Within r²SCAN, the (110) surface of zinc-blende CuCl (F-43m) (5.6 Å film) is found to have a VBM depth below vacuum of 5.50 eV.